First-principles data

| Crystal | Symmetry | Method | Incompressibility [GPa] |
|---|---|---|---|
| Sn2AsTe | R-3m | MACE-MPA-0 (machine-learned potential) | 48 |